{"compound": "monoclinic CaYAlTiO6", "space_group": "Pc", "method": "r2SCAN", "density [g/cm³]": 4.68, "energy above competing phases [meV/atom]": 9, "cohesive energy [eV/atom]": 6.69}